Computed values

crystal	space group	case	theory	remark	A_iso(²⁹Si) [MHz]	²⁹Si anisotropic HFCC A_aniso (A∥ = A_iso + 2A_aniso) [MHz]
diamond cubic silicon	#227	manganese interstitial (Mnᵢ), charge +1, spin 2, about C3v symmetry, nucleus: Si with 4 Si at 2.35 to 2.43 Å and 1 Mn at 2.40 Å, 2.4 Å from the atom with the most spin	r2SCAN on HSE06 geometries	the isotropic part lacks core polarization	10.9	1.59